{"compound": "InAs (F-43m) with Te on 3.7% of the As sites (6.6×10²⁰ cm⁻³)", "system": "periodic array of neutral dopants, at the undoped r2SCAN+rVV10 lattice", "method": "r²SCAN", "remark": "not checked against measurements", "SOC correction to EF − EC in a rigid-band model of the pristine host at equal electron density [eV]": -0.002}
{"compound": "Sn_W+V_Se defect complex in free-standing 2H-WSe2 single layer", "method": "HSE", "maximum stable charge state [e]": 1, "lower end of the range of stable charges [e]": -2}
{"compound": "hydroxylated wurtzite ZnO(10-10), with 3.0 terminal OH, 3.0 bridging OH and 3.0 H2O per nm²", "system": "reaction O-H* + ZrCl4 → O-ZrCl3* + HCl (first ligand exchange), 1.34 nm² cell", "method": "transition-state theory on HSE06-D3(BJ)//r2SCAN+rVV10", "remark": "r2SCAN+rVV10 missed its lab check on barriers; other bonds change too; the saddle may be that of another motion", "log10 of the rate constant in s⁻¹ from the adsorbed state at 100 °C": -4.8, "log10 of the rate constant in s⁻¹ from the adsorbed state at 200 °C": -1.3, "log10 of the rate constant in s⁻¹ from the adsorbed state at 300 °C": 1.0, "log10 of the rate constant in s⁻¹ from the adsorbed state at 400 °C": 2.6}
{"compound": "fragmentation of an isolated FeI(CO)3 molecule into FeI(CO)2⁻ and CO upon electron attachment", "method": "B2GP-PLYP-D3(BJ)//ωB97X-D3(BJ)", "remark": "not checked against measurements; the double hybrid and the other functionals disagree; a ground state's spin is unsure", "minimum energy thermochemically required for the reaction at 0 K [eV]": -0.47}
{"compound": "dimerized Si(100)-(2×1) surface saturated with one Cl atom per dimer atom", "system": "reaction SiHCl3 → SiHCl2* + Cl* (opening one of the surface's Si-Si bonds), 10 Pa gas pressure, 1.18 nm² cell", "method": "transition-state theory on rev-vdW-DF2//r2SCAN+rVV10", "remark": "this method missed its lab check on sticking probabilities; a higher saddle may lie on the way; an unconfirmed saddle; the product can fall back, so it assumes a further step that takes 1 s; with estimated vibrations", "log10(net TOF / s⁻¹) at 150 °C, without competing reactions": -35.0, "log10(net TOF / s⁻¹) at 250 °C, without competing reactions": -30.2, "log10(net TOF / s⁻¹) at 350 °C, without competing reactions": -27.5, "log10(net TOF / s⁻¹) at 450 °C, without competing reactions": -25.5}
{"compound": "GaF3 (01-12) with one GaF3 unit added", "system": "reaction Ga* + F* + Hhfac(g) → Ga(hfac)* + HF(g) at the added Ga atom (originally bonded to 6 F), in-plane supercell area: 2.01 nm2", "method": "ωB97M-V//r2SCAN+rVV10", "remark": "not checked against measurements", "reaction energy of the ligand's uptake [eV]": -0.58}
{"compound": "Ti(NH3)Cp adsorbed on N/Ti-terminated TiN(100)", "method": "optB88-vdW//rev-vdW-DF2", "remark": "the same calculation in rev-vdW-DF2 missed its lab check", "formation energy relative to Ti(s), CH4(g), NH3(g) and H2(g) [eV]": 3.98}
{"compound": "β-Si3N4(10-10) surface with 4.5 NH2 and 4.5 NH groups per nm²", "system": "etch step (*N)2SiF2 + HF(g) + NH3(g) → (*N)SiF3 + *NH + NH3(g) (HF breaking the Si-N back bond, with NH3 as the proton's relay; once the site has reacted with 1 HF), in-plane supercell area: 1.32 nm2", "method": "rev-vdW-DF2//r2SCAN+rVV10", "remark": "not checked against measurements; other bonds change too", "overall reaction energy at the most favorable site found, separated reactants to separated products [eV]": -1.08}
{"compound": "isolated neutral B–Mo diatomic system", "system": "lowest state found, impact parameter b = 0, vs. Ecm", "method": "scalar-relativistic LDA", "remark": "not checked against measurements", "r_min(E = 1000 eV) [angstrom]": 0.3782, "r_min(E = 3000 eV) [angstrom]": 0.2356}
{"compound": "trigonal Al3Pd2", "space_group": "P-3m1, #164", "system": "palladium self-interstitial (Pd_i)", "method": "PBEsol + dilute-defect thermodynamics", "remark": "not checked against measurements", "E_f,eff (low T, stoichiometric composition) [eV]": 0.57}
{"compound": "(110)-oriented germanium with hydrogen surface termination outside the reaction site", "system": "band of the antisymmetric Si-H stretch of SiH3 bonded to Si (one mode per cell) at the reacting site after the step Si2H6(g) → Si2H5* + H* (at two bonded surface atoms (bare Ge and bare Ge)), slab model with a cell area of 1.4 nm²", "method": "r2SCAN+rVV10", "remark": "not checked against measurements; this method's intensities are noisy on Si and Ge, and weak ones by twofold or more; the product may have lower forms", "out-of-plane IR intensity per cell [km/mol]": 1.6}
{"compound": "3C-SiC", "space_group": "F-43m", "system": "Hf on C's site, charge +2, Hf relaxed off the site, like an interstitial beside a vacancy, no free-carrier scattering", "method": "HSE06 (partly with r2SCAN force constants) + T-matrix and Boltzmann transport", "remark": "the same calculation in r2SCAN missed its lab check on dopants that give free carriers; the defect's scattering is probably a little low; may not be converged in the phonon mesh; from a small supercell, whose images affect the defect strongly", "kL (300 K, defect conc. 1e17 cm⁻³) [W/(m·K)]": 532, "κ_lat(300 K) at a defect concentration of 1×10¹⁸ cm⁻³ [W/(m·K)]": 478, "lattice thermal conductivity at 300 K for a defect concentration of 1 × 10¹⁹ cm⁻³ [W/(m·K)]": 314, "lattice thermal conductivity κL (300 K, 1e20 defects/cm³) [W/(m·K)]": 118}